{"formula": "a free-standing (101) film of 5 cation layers cut from tetragonal (P42/nmc) HfO2", "case": "indexed on a 3.6 × 3.6 × 5.2 Å cell, with 1 × (O added as a peroxide) on each face per 45 Å² cell", "xc": "r2SCAN+rVV10", "remark": "not checked against measurements", "change from the bulk in the spacing between cation layers 1 and 2 (counted from the surface, mean of both faces) [%]": -1.8, "change from the bulk in the spacing between cation layers 2 and 3 (counted from the surface, mean of both faces) [%]": -0.3}